formula  symmetry  system  method  remark  magnetic moment per atom [μ_B/atom]
MgMn2Cl6  C2/m  sheet, 1 layer  vdW-DF2  not the ground state  1.11